Calculations on the electron-attachment-induced cleavage of vapor-phase Hf(SiH₃)Cl₃ into neutral Hf(SiH₃)Cl₂ and the atomic chlorine anion with ωB97M-V//ωB97X-D3(BJ) (remark: not checked against measurements) yield a thermochemical threshold Eth(0 K) of 1.85 eV.
With r2SCAN-D4//ωB97X-D3(BJ), we obtain for electron-impact ion-pair formation from gas-phase PbO₂ giving PbO⁺ and O⁻ (remark: not checked against measurements) a thermochemical threshold Eth(0 K) of 9.50 eV.
With r2SCAN-D4//ωB97X-D3(BJ), we obtain for the gas-phase dissociative electron attachment e⁻ + MoO2ClBr → MoO2Cl + Br⁻ (remark: not checked against measurements) a thermochemical threshold Eth(0 K) of 0.46 eV.
With B2GP-PLYP-D3(BJ)//ωB97X-D3(BJ), we obtain for the gas-phase dissociative electron attachment e⁻ + SiMe(OEt)2 → Si(OEt)2⁻ + CH3 (remark: not checked against measurements) a thermochemical threshold Eth(0 K) of 1.95 eV.
With PBE0-D3(BJ)//ωB97X-D3(BJ), we obtain for the gas-phase electron-impact dissociative ionization YF₃ + e⁻ → F⁺ + YF₂ + 2e⁻ (remark: not checked against measurements) a thermochemical threshold Eth(0 K) of 23.94 eV.
With PBE0-D3(BJ)//ωB97X-D3(BJ), we obtain for the gas-phase dissociative electron attachment e⁻ + SiCpF3 → SiF3 + Cp⁻ (remark: not checked against measurements) a thermochemical threshold Eth(0 K) of 1.62 eV.
With r2SCAN-D4//ωB97X-D3(BJ), we obtain for the CO⁺ + MnH + 2e⁻ fragmentation channel of gas-phase MnH(CO) under electron impact (remark: not checked against measurements; a ground state's spin is unsure) a thermochemical threshold Eth(0 K) of 14.96 eV.
Calculations on the gas-phase dissociative ionization e⁻ + EtCHO → CH3CHCHO⁺ + H + 2 e⁻ (parent molecule: propanal) with r2SCAN-D4//ωB97X-D3(BJ) yield a thermochemical threshold Eth(0 K) of 12.38 eV.
Calculations on the gas-phase dissociative electron attachment e⁻ + BMe2(CH2tBu) → BMe2⁻ + CH2tBu with B2GP-PLYP-D3(BJ)//ωB97X-D3(BJ) (remark: not checked against measurements) yield a thermochemical threshold Eth(0 K) of 4.20 eV.
With PBE0-D3(BJ)//ωB97X-D3(BJ), we obtain for the reaction ZrBr₄(g) + e⁻ → ZrBr₃⁺(g) + Br(g) + 2e⁻ (remark: not checked against measurements) a thermochemical threshold Eth(0 K) of 11.82 eV.
Calculations on dissociative electron capture by gaseous ClO₂F to give ClO₂⁻ and atomic fluorine with r2SCAN-D4//ωB97X-D3(BJ) (remark: not checked against measurements) yield a thermochemical threshold Eth(0 K) of 0.39 eV.
Calculations on the gas-phase dissociative ionization e⁻ + VOF3 → VOF2 + F⁺ + 2 e⁻ with B2GP-PLYP-D3(BJ)//ωB97X-D3(BJ) (remark: not checked against measurements) yield a thermochemical threshold Eth(0 K) of 22.61 eV.
With PBE0-D3(BJ)//ωB97X-D3(BJ), we obtain for the gas-phase dissociative electron attachment e⁻ + EtPO3H2 → CH3CHP(O)(OH)2 + H⁻ (parent molecule: ethylphosphonic acid) (remark: not checked against measurements) a thermochemical threshold Eth(0 K) of 3.46 eV.
Calculations on the gas-phase ion-pair formation e⁻ + TiCpMe2 → TiMe2⁺ + Cp⁻ + e⁻ with ωB97M-V//ωB97X-D3(BJ) (remark: not checked against measurements; unsure, as CCSD(T) disagrees) yield a thermochemical threshold Eth(0 K) of 8.98 eV.
Calculations on the gas-phase dissociative electron attachment e⁻ + WOCl4(OMe2) → WOCl4⁻ + Me2O with PBE0-D3(BJ)//ωB97X-D3(BJ) (remark: not checked against measurements) yield a thermochemical threshold Eth(0 K) of -2.92 eV.
With r2SCAN-D4//ωB97X-D3(BJ), we obtain for the gas-phase dissociative ionization e⁻ + SiMeBr2 → SiBr2 + CH3⁺ + 2 e⁻ (remark: not checked against measurements) a thermochemical threshold Eth(0 K) of 12.27 eV.
With CCSD(T)//ωB97X-D3(BJ), we obtain for the electron-attachment-induced cleavage of vapor-phase SeHI into neutral SeH and the atomic iodine anion (remark: not checked against measurements) a thermochemical threshold Eth(0 K) of -1.28 eV.
Calculations on the gas-phase ion-pair formation e⁻ + GeCl3(NHtBu) → GeCl2(NHtBu)⁺ + Cl⁻ + e⁻ with r2SCAN-D4//ωB97X-D3(BJ) (remark: not checked against measurements) yield a thermochemical threshold Eth(0 K) of 7.54 eV.
With CCSD(T)//ωB97X-D3(BJ), we obtain for dissociative electron capture by gaseous SeOF to give SeF⁻ and atomic oxygen (remark: not checked against measurements) a thermochemical threshold Eth(0 K) of 2.10 eV.
With CCSD(T)//ωB97X-D3(BJ), we obtain for the gas-phase dissociative ionization e⁻ + thiophene → C4H3S⁺ (SMILES [c]1ccsc1) + H + 2 e⁻ (remark: not checked against measurements; a ground state's spin is unsure) a thermochemical threshold Eth(0 K) of 13.64 eV.
With PBE0-D3(BJ)//ωB97X-D3(BJ), we obtain for the gas-phase dissociative electron attachment e⁻ + Mo(NtBu)Br2 → Mo(NtBu)Br + Br⁻ (remark: not checked against measurements) a thermochemical threshold Eth(0 K) of 0.37 eV.
Calculations on the reaction RuBr(CO)₃(g) + e⁻ → Ru(CO)₃⁺(g) + Br(g) + 2e⁻ with r2SCAN-D4//ωB97X-D3(BJ) (remark: not checked against measurements) yield a thermochemical threshold Eth(0 K) of 10.72 eV.
Calculations on the NH₂⁺ + WCl₂ + 2e⁻ fragmentation channel of gas-phase WCl₂(NH₂) under electron impact with r2SCAN-D4//ωB97X-D3(BJ) (remark: not checked against measurements; a ground state's spin is unsure) yield a thermochemical threshold Eth(0 K) of 15.29 eV.
With r2SCAN-D4//ωB97X-D3(BJ), we obtain for the gas-phase dissociative ionization e⁻ + SiMe(OH) → Si(OH)⁺ + CH3 + 2 e⁻ (remark: not checked against measurements) a thermochemical threshold Eth(0 K) of 9.74 eV.
With PBE0-D3(BJ)//ωB97X-D3(BJ), we obtain for electron-impact ion-pair formation from gas-phase WO₂Br₂ giving WOBr₂⁺ and O⁻ (remark: not checked against measurements) a thermochemical threshold Eth(0 K) of 13.99 eV.
Calculations on the electron-attachment-induced cleavage of vapor-phase CHBrI into neutral CHBr and the atomic iodine anion with B2GP-PLYP-D3(BJ)//ωB97X-D3(BJ) (remark: not checked against measurements; a ground state's spin is unsure) yield a thermochemical threshold Eth(0 K) of -0.44 eV.
With B2GP-PLYP-D3(BJ)//ωB97X-D3(BJ), we obtain for the gas-phase dissociative electron attachment e⁻ + CH2FCH=CH2 → allyl⁻ + F (parent molecule: 3-fluoropropene, allyl: allyl radical) (remark: not checked against measurements) a thermochemical threshold Eth(0 K) of 3.62 eV.
Calculations on the gas-phase dissociative ionization e⁻ + SbH2(NEtMe) → SbH2 + NEtMe⁺ (rearranged) + 2 e⁻ with PBE0-D3(BJ)//ωB97X-D3(BJ) (remark: not checked against measurements) yield a thermochemical threshold Eth(0 K) of 7.18 eV.
Calculations on the gas-phase dissociative ionization e⁻ + SiF2(OSiH3) → SiF(OSiH3) + F⁺ + 2 e⁻ with CCSD(T)//ωB97X-D3(BJ) (remark: not checked against measurements) yield a thermochemical threshold Eth(0 K) of 21.89 eV.
With r2SCAN-D4//ωB97X-D3(BJ), we obtain for the gas-phase ion-pair formation e⁻ + tBuNHNH2 → NHtBu⁺ (rearranged) + NH2⁻ + e⁻ (parent molecule: tert-butylhydrazine) (remark: not checked against measurements) a thermochemical threshold Eth(0 K) of 6.88 eV.
Calculations on the dissociative ionization channel e⁻ + HOCH₂CH₂OH → CH₂CH₂OH⁺ + OH + 2e⁻ (gas phase, rearranged cation) (parent molecule: ethylene glycol) with B2GP-PLYP-D3(BJ)//ωB97X-D3(BJ) (remark: this method's mean absolute error is over its lab check's limit) yield a thermochemical threshold Eth(0 K) of 10.32 eV.
With PBE0-D3(BJ)//ωB97X-D3(BJ), we obtain for the gas-phase dissociative ionization e⁻ + AlMe(OtBu) → AlMe + OtBu⁺ (rearranged) + 2 e⁻ (remark: not checked against measurements) a thermochemical threshold Eth(0 K) of 9.33 eV.